Crystal, Case, Functional, Remark, Result
a-InGaZnO (In:Ga:Zn = 4:1:1), "In atom (bonded to 6 O; 3.71 Å from the defect) at an O vacancy holding one H (charge +1; as H on metal; the missing O was bonded to 4 In; nearest metals In at 2.0 Å, In at 2.1 Å, In at 2.2 Å, In at 2.8 Å and In at 3.7 Å)", LAK on r²SCAN geometries, "such values missed their lab check, which had only other elements; a learned potential made the glass", C_Q (e²qQ/h) of ¹¹⁵In 257 MHz
methylated a-SiO₂ (SiOCH model) with 2.8 Si-CH₃ and 1.4 OH per nm², "reaction nPrCOOH → C4H7O2* + H* (by O-H scission, opening one of the surface's Si-O bonds; nPrCOOH = butanoic acid), surface cell area 1.45 nm²", rev-vdW-DF2//r²SCAN+rVV10, r2SCAN+rVV10 missed its lab check on barriers; one patch of a glass that a learned potential made; the slab may have a lower form, ΔE‡ (from the adsorbed state) 1.72 eV; transition-state energy relative to the separated reactants 0.81 eV
amorphous sp²-bonded BN, "reaction B-N + HF → B-F + H-N of one molecule with one B-N bond, at one 1.42 Å bond picked as typical, with the attacked B bonded to 3 N, and the leaving N to 3 B at angles of 102° and 115° to the bond", PBE0-D3(BJ) on r²SCAN+rVV10 geometries, the glass is a bond-switching model, theoretical zone-centre energy gap of the cell prior to the molecule's arrival 4.25 eV
In on Ti's site in amorphous TiN, mean over sites, r2SCAN, a learned potential made the glass, "Bader effective charge of In, positive for electron loss 1.16 e; V_B(In) 15.2 Å^3; on-site magnetic moment of In 0.0 μ_B; first-neighbour distance of the In atom 2.15 Å"
amorphous In2O3, "H atom (of a hydroxyl; nearest O at 0.988 and 1.68 Å; its O has In at 2.12 Å (which has 6 O), In at 2.31 Å (6 O)) at interstitial H (charge -1; as a hydroxyl; nearest metals In at 2.6 Å, In at 2.6 Å, In at 2.8 Å, In at 2.9 Å and In at 3.0 Å)", LAK on r²SCAN geometries, "such values missed their lab check, which had only other elements; a learned potential made the glass; it may ionize in a larger cell; metals trap two of the electrons, and in HSE06 such forms are almost never as stable as charge +1; includes a lasting rearrangement of the glass", ²H quadrupole coupling C_Q (eQV_zz/h) 0.220 MHz; electric-field-gradient (EFG) asymmetry η 0.02
V_N near the interfaces of Si₃N₄ on polar-terminated GaN, "Si₃N₄/GaN interface #2 (N-polar, (0001̄)), 5.3 Å on the amorphous Si₃N₄ side, bonded to 3 Si", HSE06, one site in one model; shallow levels aren't counted; includes a wider rearrangement of the stack; the defect moves or rebonds away from this site, energetically favoured charge state with E_F at the top of the GaN valence band 3 e; most stable defect charge when the Fermi energy is at the bottom of the GaN conduction band -1 e
Pb-doped anatase TiO₂ with 2 Pb substituting for Ti and 2 oxygen vacancies per 8 formula units, "most stable of the configurations tested, unstressed P1̄ structure, axes as in ideal anatase with a ≤ b, single-domain constant-strain values at 0 K", PBEsol, the same calculation in r2SCAN+rVV10 missed its lab check; the anatase cell is probably only metastable, lowest principal static dielectric constant 14.6; intermediate principal static dielectric constant 17.7; maximum principal static relative permittivity 23.9
"water-induced silicon–nitrogen bond rupture in a cluster model of polysilazane or hydrogen-rich nitride, SiH₂(NH₂)-NHSiH₃, in aqueous media", "extra explicit H2O: 3, medium: pure water, mechanism: associative", LC-ωPBE-D3(BJ)/SMD//B3LYP-D4, this method missed its lab check, "Gibbs free energy of association of the separated reactants into the reactant complex at 25 °C 14.2 kJ/mol; relative Gibbs energy of TS1 (Si-O formation, 25 °C, separated reactants taken as zero) 78.9 kJ/mol; relative Gibbs energy of intermediate 1 (adduct, 25 °C, separated reactants = 0) -15.5 kJ/mol; ΔG‡(TS2, H transfer) measured from the separated reactants at 25 °C 20.9 kJ/mol; Gibbs free energy of the second intermediate (adduct) relative to the separated reactants at 25 °C 17.8 kJ/mol; free energy of adduct intermediate IM3 with respect to the isolated reactants at 25 °C -4.6 kJ/mol"